DFT results

[PBEsol+DMFT] Heusler Co2FeGe: largest local d moment surviving at long times in the paramagnet = 2.572 μB, largest equal-time local magnetic moment of any d shell = 2.760 μB
[PBEsol+DMFT] TaNb2O6 in P42/mnm, (001) surface, 8.7 Å film: largest local d moment surviving at long times in the paramagnet = 0.295 μB, largest equal-time local magnetic moment of any d shell = 1.458 μB, quasi-particle mass in units of the bare band mass = 1.301
[PBEsol+DMFT] Al16Co15Ti in Fm-3m: largest local d moment surviving at long times in the paramagnet = 0.340 μB, largest equal-time local magnetic moment of any d shell = 1.644 μB
[PBEsol+DMFT] TiV2N in P4/nmm: largest local d moment surviving at long times in the paramagnet = 0.342 μB, largest equal-time local magnetic moment of any d shell = 1.918 μB, quasi-particle mass in units of the bare band mass = 1.338